Computed values

orthorhombic Ba3SnO4 [#31], interstitial H atom (H(i)) / derived from the study of a defect (r²SCAN, against HSE06's band edges), and from the study of self-trapping (r²SCAN, with the carrier's self-interaction removed) / energy to replace an electron hole with H⁺ -0.73 eV